DFT results

Calculations on the reaction O-H* + Ru(EtCp)2 → O-Ru(EtCp)* + EtCpH (Ru(EtCp)2 = bis(ethylcyclopentadienyl)ruthenium) at a full inhibitor layer of trimethoxy(propyl)silane (bound by Si(nPr)(OMe)3 + H* → SiC5H13O2* + CH4O; 2.8 per nm²) on amorphous SiO2 with 4.1 OH per nm² (1.45 nm² cell) with rev-vdW-DF2//r²SCAN+rVV10 (remark: not checked against measurements; from a constrained structure, not a true saddle; one patch of a glass that a learned potential made; the slab has a lower form) yield an ETS relative to the separated reactants of 6.38 eV and an Ea from the adsorbed state of 6.96 eV.
Calculations on the reaction N-H* + Ru(EtCp)(dmpd) → N-Ru(dmpd)* + EtCpH (Ru(EtCp)(dmpd) = (2,4-dimethylpentadienyl)(ethylcyclopentadienyl)ruthenium) at a full inhibitor layer of acetic acid (bound by AcOH + NH2* → C2H3O2* + NH3; 4.3 per nm²) on amorphous Si3N4 with 4.3 NH2 and 4.3 NH per nm² (1.16 nm² cell) with r²SCAN+rVV10 (remark: not checked against measurements; a spectator ligand has slipped on or left its metal; its edge-sharing tetrahedra may be unusually reactive; one patch of a glass that a learned potential made; the slab has a lower form) yield an ETS relative to the separated reactants of 2.49 eV, an Ea from the adsorbed state of 3.45 eV, a change in transition-state energy due to the inhibitor (inhibited − uninhibited, most favorable site on each) of 1.40 eV and an energy change of reaction from isolated reactants to adsorbed products of 2.45 eV.
Calculations on the reaction Ru(tmm)(CO)3 → Ru(tmm)(CO)3* (between the inhibitors; Ru(tmm)(CO)3 = tricarbonyl(trimethylenemethane)ruthenium) at a full inhibitor layer of acetylacetone (enol) (bound by Hacac → C5H7O2* + ½ H2; 2.5 per nm²), less one molecule per cell, on Ru(0001) (clean surface) (1.57 nm² cell) with optB88-vdW//r²SCAN+rVV10 (remark: not checked against measurements; the top may be a constrained point on the way into the layer) yield an ETS relative to the separated reactants of -0.48 eV and an Ea from the adsorbed state of 0.37 eV.
Calculations on the reaction Ru(EtCp)2 → Ru(EtCp)* + EtCp* (Ru(EtCp)2 = bis(ethylcyclopentadienyl)ruthenium) at a full inhibitor layer of pyridine (bound by pyridine → C5H4N* + ½ H2; 4.7 per nm²), less one molecule per cell, on W(110) (clean surface) (1.48 nm² cell) with rev-vdW-DF2//r²SCAN+rVV10 (remark: not checked against measurements; a spectator ligand has slipped on or left its metal; from a constrained structure, not a true saddle; the inhibitors move aside, over an unknown barrier; the true top may be higher) yield an ETS relative to the separated reactants of 1.88 eV, an Ea from the adsorbed state of 2.97 eV and a change in transition-state energy due to the inhibitor (inhibited − uninhibited, most favorable site on each) of 4.77 eV.